Compound	Case	Method	Remark	Result
polar o-ZrO2 with 3.12% of the cations replaced by Ba and 1.56% of the O sites left vacant as compensation	(001)-oriented film at +2% biaxial strain, single Zr31BaO63 special quasirandom structure	r²SCAN+rVV10	-	effective coordination number of Ba 7.0; average bond distance of Ba to its bonded neighbors 2.619 angstrom; effective coordination number of Zr 6.4; average bond distance of Zr to its bonded neighbors 2.152 angstrom; effective coordination number of O 3.2; average bond distance of O to its bonded neighbors 2.153 angstrom
bare Cu(111) slab	Si2Cl6 adsorbed on a full inhibitor layer of butanethiol (bound by BuSH → C4H9S* + ½ H2; 6.1 per nm²), lateral cell area: 1.48 nm²	transition-state theory on optB88-vdW//r²SCAN+rVV10	not checked against measurements; with estimated vibrations	log10 of the rate coefficient for molecular desorption in s⁻¹ at 250 °C 12.9
SiH4 on α-cristobalite SiO2 (101) with 4.9 Si-H groups per square nanometre	intact molecule, surface coverage 0.61 nm^-2	RPA@PBEsol//r²SCAN+rVV10	not checked against measurements	adsorption energy, negative when adsorption is favourable -0.12 eV
isolated V atom on substrate-free 1T-HfSe2 single layer with a cross-layer Se vacancy pair on nearest-neighbour top and bottom sites	-	r²SCAN+rVV10	this method missed its lab check; the empty opening is metastable	−ΔE_ads at the most stable site, relative to the free atom 3.85 eV; lowest-energy-site energy with respect to bulk vanadium 1.06 eV; energy relative to an adatom on the pristine sheet at its deepest site -0.85 eV
HfO2:Sm (12.5 cat%) in the monoclinic P21/c phase with compensating V_O on 3.12% of sites	fully relaxed, single Hf28Sm4O62 SQS	r²SCAN+rVV10	not checked against measurements	BH 187 GPa; arithmetic mean of the Voigt and Reuss shear moduli 91 GPa
cyclo-C(CH2CH3)CH2CH2CHCH adsorption structure on Co(0001)	-	rev-vdW-DF2	-	adsorbate net charge from Bader charge analysis -0.41 e; work function change upon adsorption at one adsorbate per 0.85 nm² -1.17 eV; largest harmonic frequency of the adsorbed species 3005 cm-1
c-Si	substitutional tin dopant adjacent to the hydrogen interstitial, total magnetization (μB): 1 for q = 0, 0 for q = -1	HISS	one charge is never the lowest (negative U); from an extrapolated curve; such barriers missed their lab check, and real ones can be far lower	classical electron capture barrier at charge 0 from the configuration coordinate diagram 0.45 eV
a free-standing (101) film of 8 cation layers cut from polar orthorhombic (Pca21) HfO2	polar axis c, with 3 × (O replaced by NH) on each face per 36 Å² cell	HSE06 on r²SCAN+rVV10 geometries	not checked against measurements; includes the effect of the field from its faces' net charge; it may have no barrier to the lower form; only metastable	excess energy normalised to surface area, averaged over both sides, taking the crystal and free NH3 and H2O at 0 K as zero 3.010 J/m2; ΔE vs. bulk m-phase (P21/c) and free NH3 and H2O at 0 K 927.1 meV per cation; reaction energy relative to the bare film per O replaced by NH, with NH3 consumed and H2O released (negative if favorable) 0.823 eV
RhH(PF3)2* → Rh(PF3)2* + H* on Al/Rh-terminated RhAl(110)	-	r²SCAN+rVV10//rev-vdW-DF2	the same calculation in rev-vdW-DF2 missed its lab check	activation energy from the adsorbed reactant 0.05 eV
clean Si-Co-Si trilayer-terminated CoSi2(111)	surface Co atom (bonded to 7 Si, and to Si of the adsorbate; 0.4 Å below the adsorbate-free surface's top heavy atom) beside reacted Si2Cl6 (split into Cl5Si2 (on Co) and Cl (on Co and Si)), at a coverage of 0.91/nm²	r²SCAN ΔSCF on r²SCAN+rVV10 geometries	its lab check passed, but had no case like this; other products may be lower	Co 2p3/2 CLS relative to the substrate component 0.15 eV; initial-state Co 2p3/2 chemical shift referenced to the substrate signal 0.27 eV; final-state (screening) contribution to the Co 2p3/2 binding energy shift from the substrate line -0.12 eV
one Ca atom on free-standing graphene with a divacancy rebuilt as three pentagons and three heptagons	at the transition state for passing through	r²SCAN+rVV10	-	out-of-plane distance from the centre plane of the sheet 0.19 angstrom; electrons lost by Ca according to Bader charge analysis 1.43 e; m_Hirshfeld(Ca) 0.05 μB; total spin moment of the cell 0 μB; nearest-neighbour Ca–C distance 2.11 angstrom; energy penalty for distorting the sheet 10.32 eV
clean NiSi(010) (Pnma setting, b the shortest axis)	O atom (bonded to C and Si, and to Si of the surface) of intact adsorbed SiMe3(OMe), at a coverage of 0.89/nm²	PBEsol ΔSCF on r²SCAN+rVV10 geometries	its lab check passed, but had no case like this; the thin slab distorts; the surface is metastable, as it has a lower form	O 1s core-level binding energy relative to EF (calibrated against one experimental peak) 533.85 eV